First-principles data

When the recoil ejection of Si(OH)2 from the surface of reconstructed amorphous SiO₂ with OH, plus 0.7 HF per nm² (kick along the outward normal to the group Si(OH)2 as a whole, which has 2 Si-O bonds to the surface and whose Si lies 2.52 Å below the highest atom, 1.45 nm² cell at 0 K) is calculated with HSE06 on r2SCAN geometries (remark: not checked against measurements; a learned potential made the glass), the energy required to fully detach neutral Si(OH)₂ without re-optimisation of either fragment is 10.83 eV. When the recoil ejection of MoCl from the surface of one-layer MoS₂ with 2.9 S atoms per nm² replaced by Cl (kick along the outward normal to the group MoCl as a whole with ligands that it shared with its neighbours, which has 4 Mo-S, 1 Mo-Cl and 2 Cl-Mo bonds to the surface and whose Mo lies 1.90 Å below the highest atom, 1.40 nm² cell at 0 K) is calculated with RPBE on r2SCAN geometries (remark: not checked against measurements), the energy required to fully detach neutral MoCl without re-optimisation of either fragment is 7.87 eV.